DFT results

cubic Co₇Pt in Fm3̄m by DFT-PBEsol => formation energy per atom 0.01 eV atom⁻¹